[r2SCAN meta-GGA] Li2Cr2Si2O11 (space group R3): ΔHf = -2.33 eV atom⁻¹
[r2SCAN+rVV10] PbNiO3 (space group R3c): ΔHf = -1.14 eV atom⁻¹